DFT results

SnWO5 (space group Pmc21), +3% biaxial strain in the (100) plane, other dimensions held by DFT-PBEsol (remark: doubtful) → shortest distance from O to its first shell of neighbours 1.744 Å
LaLuO₆Y₂ (space group #8) by DFT-PBE → shortest distance from O to its first shell of neighbours 2.187 Å, longest distance from O to its first shell of neighbours 2.554 Å
LuScTa2O8 (space group P2) by DFT-PBEsol → shortest distance from O to its first shell of neighbours 1.893 Å, longest distance from O to its first shell of neighbours 2.245 Å
perovskite-type NbO₃Rb (space group #38), +2.4% uniaxial deformation along [001], cell otherwise fixed by DFT-PBEsol (remark: doubtful) → shortest distance from O to its first shell of neighbours 1.856 Å
Hf₂O₈TiZr (space group #6) by DFT-PBEsol → shortest distance from O to its first shell of neighbours 1.944 Å, longest distance from O to its first shell of neighbours 2.438 Å
Ge₃O₈Si (space group #5) by DFT-PBEsol → shortest distance from O to its first shell of neighbours 1.629 Å, longest distance from O to its first shell of neighbours 1.758 Å
HfO₄Ti (space group #12), under biaxial strain of +3% in the (010) plane by DFT-PBE (remark: doubtful) → shortest distance from O to its first shell of neighbours 1.931 Å
COSSi₂ (space group #9) by DFT-PBEsol → shortest distance from O to its first shell of neighbours 1.639 Å, longest distance from O to its first shell of neighbours 1.663 Å
GaInO₃ (space group #8) by DFT-PBEsol → shortest distance from O to its first shell of neighbours 1.872 Å, longest distance from O to its first shell of neighbours 2.187 Å
B-phase O₂V by DFT-PBE → shortest distance from O to its first shell of neighbours 1.703 Å, longest distance from O to its first shell of neighbours 2.111 Å
Mo₃O₁₂W (space group #6) by rVV10 → shortest distance from O to its first shell of neighbours 1.688 Å, longest distance from O to its first shell of neighbours 1.965 Å
wolframite NiO₄W by DFT-PBEsol → shortest distance from O to its first shell of neighbours 1.823 Å, longest distance from O to its first shell of neighbours 2.097 Å
O₆RuSnSr₂ (space group #12) by DFT-PBE → shortest distance from O to its first shell of neighbours 2.015 Å, longest distance from O to its first shell of neighbours 2.094 Å
alpha-OTi by DFT-PBE → shortest distance from O to its first shell of neighbours 1.994 Å, longest distance from O to its first shell of neighbours 2.148 Å
CLi₄O₆Ti (space group #5) by DFT-r2SCAN → shortest distance from O to its first shell of neighbours 1.270 Å, longest distance from O to its first shell of neighbours 1.931 Å
Hf₃O₈Si (space group #10) by DFT-PBEsol → shortest distance from O to its first shell of neighbours 1.723 Å, longest distance from O to its first shell of neighbours 2.104 Å
monoclinic HfO₂ by DFT-PBEsol → shortest distance from O to its first shell of neighbours 2.033 Å, longest distance from O to its first shell of neighbours 2.218 Å
GeIn₂O₇Si (space group #8) by DFT-PBE → shortest distance from O to its first shell of neighbours 1.621 Å, longest distance from O to its first shell of neighbours 1.772 Å
Ba3Al2TiO8 (space group Cm) by DFT-PBEsol → shortest distance from O to its first shell of neighbours 1.763 Å, longest distance from O to its first shell of neighbours 2.072 Å
ice VIII (H₂O), under biaxial strain of -1% in the (001) plane by PBE+D3(BJ) (remark: doubtful) → shortest distance from O to its first shell of neighbours 0.991 Å, longest distance from O to its first shell of neighbours 0.991 Å
AgNO₂ (space group #44), +2.4% uniaxial deformation along [100], cell otherwise fixed by r²SCAN+D3(BJ) (remark: doubtful) → shortest distance from O to its first shell of neighbours 1.251 Å, longest distance from O to its first shell of neighbours 1.251 Å
MoO₆W (space group #99), under an applied pressure of 9 GPa by DFT-PBEsol (remark: doubtful) → shortest distance from O to its first shell of neighbours 1.716 Å
O₆ReW (space group #123), biaxially strained by -3.6% in the (001) plane, cell otherwise fixed by DFT-PBE (remark: doubtful) → shortest distance from O to its first shell of neighbours 1.831 Å
GeO₄Si (space group #14) by DFT-PBE → shortest distance from O to its first shell of neighbours 1.766 Å, longest distance from O to its first shell of neighbours 1.914 Å